First-principles data

We ran r²SCAN on HSE06 geometries on the (B_Ga–N_i) defect complex in hexagonal GaN (charge +1, spin 1, about Cs symmetry, nucleus: Ga with 4 N at 1.96 to 2.03 Å, 3.37 Å from the atom with the most spin) and found that its quadrupole coupling eQVzz/h of ⁶⁹Ga is -9.51 MHz and its net spin on the atom (in its Voronoi cell) is 0.002 electrons. We ran hybrid DFT (HSE06) on a vacancy of Zn next to interstitial H in InGaZnO4 (P2/m) (Ga and Zn ordered in rows, charge 0, spin 1/2, about C1 symmetry, nucleus: Ga with 4 O at 1.82 to 1.88 Å, 2.69 Å from the atom with the most spin) (remark: this charge is never the stable one; the sign means little, as η is near 1) and found that its quadrupole coupling eQVzz/h of ⁶⁹Ga is -13.2 MHz and its field-gradient asymmetry η is 0.93. We ran PBEsol on HSE06 geometries on the point defect Zn_Ga in β-Ga2O3 (charge +1, spin 1, on the Ga site with 4 O at a mean 1.84 Å, about Cs symmetry, nucleus: Ga with 6 O at 1.93 to 2.09 Å, 3.36 Å from the atom with the most spin, mean of 2 alike) and found that its quadrupole coupling eQVzz/h of ⁶⁹Ga is -14.5 MHz and its net spin on the atom (in its Voronoi cell) is -0.002 electrons.